With r2SCAN+rVV10 and r2SCAN, we obtain for Sr2ZnBiSb [Cmc21] (remark: signs depend on the cell's orientation) a piezoelectric strain coefficient (d15) of -1.3 pC/N, a piezoelectric strain coefficient (d24) of -17.6 pC/N, a piezoelectric strain coefficient (d31) of -6.5 pC/N, a piezoelectric strain coefficient (d32) of -20.4 pC/N and a piezoelectric strain coefficient (d33) of 36.2 pC/N.
With r2SCAN meta-GGA, we obtain for triclinic Hf7 O16 Zr1 [#1] (remark: signs depend on the cell's orientation) a piezoelectric strain coefficient (d21) of 3.2 pC/N, a piezoelectric strain coefficient (d22) of -0.9 pC/N, a piezoelectric strain coefficient (d23) of 2.6 pC/N, a piezoelectric strain coefficient (d24) of 0.0 pC/N, a piezoelectric strain coefficient (d25) of 0.1 pC/N and a piezoelectric strain coefficient (d26) of 0.2 pC/N.
Calculations on orthorhombic Be1 Cd1 S2 [#33] with r2SCAN meta-GGA (remark: signs depend on the cell's orientation) yield a piezoelectric strain coefficient (d15) of 6.3 pC/N, a piezoelectric strain coefficient (d24) of 3.9 pC/N, a piezoelectric strain coefficient (d31) of 1.4 pC/N, a piezoelectric strain coefficient (d32) of 2.2 pC/N and a piezoelectric strain coefficient (d33) of -2.9 pC/N.
Calculations on monoclinic molybdenum dibromide dioxide (MoO2Br2) [#9] with r2SCAN+rVV10 and r2SCAN (remark: signs depend on the cell's orientation) yield a piezoelectric strain coefficient (d31) of 3.0 pC/N, a piezoelectric strain coefficient (d32) of 30.5 pC/N, a piezoelectric strain coefficient (d33) of -44.1 pC/N and a piezoelectric strain coefficient (d35) of 21.7 pC/N.
Calculations on LaBS3 [Pna21] with r2SCAN meta-GGA (remark: signs depend on the cell's orientation) yield a piezoelectric strain coefficient (d15) of -10.5 pC/N, a piezoelectric strain coefficient (d24) of -2.9 pC/N, a piezoelectric strain coefficient (d31) of -6.5 pC/N, a piezoelectric strain coefficient (d32) of 0.1 pC/N and a piezoelectric strain coefficient (d33) of 3.8 pC/N.
With r2SCAN meta-GGA, we obtain for cubic B6 O13 Zn4 [#217] (remark: signs depend on the cell's orientation) a piezoelectric strain coefficient (d14) of -1.5 pC/N.
Calculations on monoclinic copper germanium sulfide [#9] with r2SCAN meta-GGA (remark: signs depend on the cell's orientation) yield a piezoelectric strain coefficient (d31) of 0.3 pC/N, a piezoelectric strain coefficient (d32) of -0.8 pC/N, a piezoelectric strain coefficient (d33) of 1.8 pC/N and a piezoelectric strain coefficient (d35) of -1.2 pC/N.
Calculations on orthorhombic Ba1 Ge6 N8 [#44] with r2SCAN meta-GGA (remark: signs depend on the cell's orientation) yield a piezoelectric strain coefficient (d15) of -2.9 pC/N, a piezoelectric strain coefficient (d24) of 5.2 pC/N, a piezoelectric strain coefficient (d31) of -3.2 pC/N, a piezoelectric strain coefficient (d32) of 2.1 pC/N and a piezoelectric strain coefficient (d33) of -2.3 pC/N.
Calculations on triclinic Mg2 Mn1 Mo1 O6 [#1] with r2SCAN+U and HSE06 (remark: signs depend on the cell's orientation) yield a piezoelectric strain coefficient (d21) of -0.3 pC/N, a piezoelectric strain coefficient (d22) of 1.2 pC/N, a piezoelectric strain coefficient (d23) of -0.2 pC/N, a piezoelectric strain coefficient (d24) of 6.3 pC/N, a piezoelectric strain coefficient (d25) of -2.9 pC/N and a piezoelectric strain coefficient (d26) of -1.5 pC/N.
Calculations on LiBaB3S6 [Cc] with r2SCAN meta-GGA (remark: signs depend on the cell's orientation) yield a piezoelectric strain coefficient (d31) of -1.8 pC/N, a piezoelectric strain coefficient (d32) of 0.3 pC/N, a piezoelectric strain coefficient (d33) of -1.5 pC/N and a piezoelectric strain coefficient (d35) of 1.8 pC/N.
With r2SCAN meta-GGA, we obtain for hexagonal Ba1 Ga1 O7 Sc1 Zn3 [#186] (remark: signs depend on the cell's orientation) a piezoelectric strain coefficient (d15) of -23.0 pC/N, a piezoelectric strain coefficient (d31) of -4.0 pC/N and a piezoelectric strain coefficient (d33) of 6.6 pC/N.
With r2SCAN meta-GGA, we obtain for monoclinic Cu2 Ga2 S3 Te1 [#5] (remark: signs depend on the cell's orientation) a piezoelectric strain coefficient (d34) of -0.4 pC/N and a piezoelectric strain coefficient (d36) of 0.4 pC/N.
With r2SCAN meta-GGA, we obtain for trigonal B1 Br1 O3 Pb2 [#150] (remark: signs depend on the cell's orientation) a piezoelectric strain coefficient (d11) of 1.4 pC/N and a piezoelectric strain coefficient (d14) of -7.8 pC/N.
Calculations on hexagonal F1 La1 O3 Si1 [#190] with r2SCAN meta-GGA (remark: signs depend on the cell's orientation) yield a piezoelectric strain coefficient (d11) of -8.0 pC/N.
With r2SCAN+rVV10 and r2SCAN, we obtain for triclinic Al1 Ga1 Mg1 Se2 Te2 [#1] (remark: signs depend on the cell's orientation) a piezoelectric strain coefficient (d21) of 1.0 pC/N, a piezoelectric strain coefficient (d22) of -1.6 pC/N, a piezoelectric strain coefficient (d23) of 0.5 pC/N, a piezoelectric strain coefficient (d24) of -0.7 pC/N, a piezoelectric strain coefficient (d25) of 3.6 pC/N and a piezoelectric strain coefficient (d26) of -0.3 pC/N.
With r2SCAN meta-GGA, we obtain for monoclinic Ba1 Be1 F1 O4 P1 [#9] (remark: signs depend on the cell's orientation) a piezoelectric strain coefficient (d11) of 4.0 pC/N, a piezoelectric strain coefficient (d12) of 2.1 pC/N, a piezoelectric strain coefficient (d13) of -0.4 pC/N, a piezoelectric strain coefficient (d15) of -1.0 pC/N, a piezoelectric strain coefficient (d24) of 1.2 pC/N and a piezoelectric strain coefficient (d26) of 5.4 pC/N.
With r2SCAN+U and HSE06, we obtain for triclinic Mg2 Mn1 O6 V1 [#1] (remark: signs depend on the cell's orientation) a piezoelectric strain coefficient (d11) of -0.9 pC/N, a piezoelectric strain coefficient (d12) of -0.8 pC/N, a piezoelectric strain coefficient (d13) of -2.5 pC/N, a piezoelectric strain coefficient (d14) of 11.1 pC/N, a piezoelectric strain coefficient (d15) of -19.4 pC/N and a piezoelectric strain coefficient (d16) of -8.0 pC/N.
With r2SCAN meta-GGA, we obtain for cubic Al1 Ga7 P8 [#216] (remark: signs depend on the cell's orientation) a piezoelectric strain coefficient (d14) of 1.7 pC/N.
Calculations on triclinic Ag1 In3 Se5 [#1] with r2SCAN+rVV10 and r2SCAN (remark: signs depend on the cell's orientation) yield a piezoelectric strain coefficient (d31) of -0.2 pC/N, a piezoelectric strain coefficient (d32) of 0.5 pC/N, a piezoelectric strain coefficient (d33) of 1.4 pC/N, a piezoelectric strain coefficient (d34) of -0.7 pC/N, a piezoelectric strain coefficient (d35) of -8.2 pC/N and a piezoelectric strain coefficient (d36) of -4.8 pC/N.
Calculations on LiNbO3-type MgTiO3 [R3c] with r2SCAN meta-GGA (remark: signs depend on the cell's orientation) yield a piezoelectric strain coefficient (d15) of 33.8 pC/N, a piezoelectric strain coefficient (d22) of 8.0 pC/N, a piezoelectric strain coefficient (d31) of -0.4 pC/N and a piezoelectric strain coefficient (d33) of 7.5 pC/N.
With r2SCAN and HSE06, we obtain for Cu3VO6 [Cmc21] (remark: signs depend on the cell's orientation) a piezoelectric strain coefficient (d15) of -1.7 pC/N, a piezoelectric strain coefficient (d24) of -5.0 pC/N, a piezoelectric strain coefficient (d31) of 4.7 pC/N, a piezoelectric strain coefficient (d32) of -2.9 pC/N and a piezoelectric strain coefficient (d33) of -2.7 pC/N.
Calculations on monoclinic Ag2 Ge1 Hg1 S1 Te3 [#8] with r2SCAN+rVV10 and r2SCAN (remark: signs depend on the cell's orientation) yield a piezoelectric strain coefficient (d11) of -49.8 pC/N, a piezoelectric strain coefficient (d12) of 11.8 pC/N, a piezoelectric strain coefficient (d13) of 28.5 pC/N, a piezoelectric strain coefficient (d15) of 1.1 pC/N, a piezoelectric strain coefficient (d24) of -6.8 pC/N and a piezoelectric strain coefficient (d26) of -7.7 pC/N.
With r2SCAN meta-GGA, we obtain for Lu3Y5O12 [P1] (remark: signs depend on the cell's orientation) a piezoelectric strain coefficient (d11) of 0.1 pC/N, a piezoelectric strain coefficient (d12) of -0.1 pC/N, a piezoelectric strain coefficient (d13) of 0.0 pC/N, a piezoelectric strain coefficient (d14) of 0.0 pC/N, a piezoelectric strain coefficient (d15) of 0.0 pC/N and a piezoelectric strain coefficient (d16) of 0.0 pC/N.
With r2SCAN meta-GGA, we obtain for CdGeN2 [I-42d] (remark: signs depend on the cell's orientation) a piezoelectric strain coefficient (d14) of 5.3 pC/N and a piezoelectric strain coefficient (d36) of 5.5 pC/N.